First-principles data

SrSn2Te3 in Pmc2_1, (110) face, slab thickness = 12.1 Å by HSE06 → CBM depth below vacuum 3.2 eV
Hf2TaIr in P4/mmm, Pt substituting for Ir, 1 in 8 by MACE-MPA-0 (machine-learned potential) → substitution energy E_sub -0.3 eV
ordered YIn0.2Al0.8 in P4/mmm, (110) face, slab thickness = 10.1 Å by GGA-PBEsol → surface energy σ 1.2 J/m²
SnSi3 in P3m1, As substituting for Sn (site 2 of 2), 1 in 8 by r²SCAN → density of states within about 0.4 eV of the Fermi energy 0.152 states/eV per atom
ZrI2Cl in Ama2, Hf atom occupying a Zr lattice site, site fraction 1/8 by PET-MAD-S 1.6 (machine-learned potential) (remark: doubtful: it includes the strain energy of another functional's geometry) → substitution energy E_sub 0.4 eV
Fe3Al4 in C2/m by GGA-PBEsol → a 9.997 Å, b lattice parameter 7.430 Å, lattice parameter c 7.667 Å, β (conventional cell) 106.3 deg
Pb3Zn2S5 in C2/m by MACE-MPA-0 (machine-learned potential) → mean atomic volume 26 Å3/atom
ordered W0.75Mo0.25S0.25Se1.75 in Pm, neutral antisite W on the Se sublattice (site 4 of 7), 24 atoms per supercell, pure elements as reference by r²SCAN (remark: doubtful: it includes the strain energy of another functional's geometry) → E_f 6.1 eV